Simulation summary

| Formula | Case | Theory | Remark | Reaction energy per molecule (from the uncoated surface and the gas, negative if favourable) [eV] |
|---|---|---|---|---|
| bare Ta(110) | ordered monolayer of the alcohol C18H38O (R-OH → RO* + ½ H2, R = octadecyl), 5.21 molecules per nm², 2 per cell | optB88-vdW on rev-vdW-DF2 geometries | not checked against measurements | -4.23 |